## bare W(110), surface W atom (bonded to 10 W, and to O of the adsorbate; 0.3 Å above the adsorbate-free surface's top heavy atom) beside the adsorbed product of the step MoOCl4 → MoOCl3* + Cl*, coverage 0.88 per nm²
RPBE ΔSCF on r²SCAN+rVV10 geometries results
remark: its lab check passed, but had no case like this; not fully relaxed in its magnetic state; the product may have lower forms
Fermi-referenced W 4f7/2 XPS binding energy calibrated to a single measured peak: 31.71 eV
binding energy offset of the tungsten 4f7/2 photoemission peak from the substrate's own peak: 0.32 eV